[r2SCAN] trigonal K2O8RbTbV2 (space group P-3m1): total (electronic + ionic) dielectric constant = 10
[r2SCAN+rVV10] monoclinic Ga4Se3Te (space group Cm): total (electronic + ionic) dielectric constant = 9